Q: What does r2SCAN+rVV10 give for the (101) surface of Pt8Te in I4/mmm?
A: The surface energy is 1.45 J/m2.